Calculated properties

GGA-PBEsol predicts that NSnTi2 in #194 has a DOS within ~0.4 eV of E_F of 0.644 states/eV per atom. GGA-PBEsol predicts that a neutral N vacancy (next to 3 Nb and 2 Ta) in TaNbN2 in P321 (36-atom cell) has a DOS within ~0.4 eV of E_F of 0.223 states/eV per atom. HSE predicts that SSn in #38 has a DOS within ~0.4 eV of E_F of 0.033 states/eV per atom. r²SCAN gives NiO in #131 a DOS within ~0.4 eV of E_F of 0.359 states/eV per atom. optB86b-vdW predicts that a neutral In vacancy in GaIn2Te3 in #164 (24-atom cell) has a DOS within ~0.4 eV of E_F of 0.406 states/eV per atom. GGA-PBEsol gives Sn-site Ga (site 2 of 2) in MgSe5Sn4 in #12 (1 in 12) a DOS within ~0.4 eV of E_F of 0.219 states/eV per atom. HSE gives a neutral Hf vacancy in HfZrMoRh in P4mm (32-atom cell) a DOS within ~0.4 eV of E_F of 0.571 states/eV per atom. HSE gives a neutral Y vacancy (12-fold site) in Ga2RuY6 in #157 (27-atom cell) (remark: doubtful: the average over energy may be far from the value at the Fermi level itself, and can even change the other way) a DOS within ~0.4 eV of E_F of 0.741 states/eV per atom.